Task: estimate the DFT-r2SCAN result for ordered ZnTe0.25S0.25Se0.5 [Cm, no. 8].
Answer: d_min(Se–first shell) 2.424 Å and distance from Se to its farthest first-shell neighbor 2.500 Å

Task: estimate the DFT-HSE06 result for ordered CaS0.8Se0.2 [C2/m, no. 12].
Answer: d_min(Se–first shell) 2.918 Å and distance from Se to its farthest first-shell neighbor 2.925 Å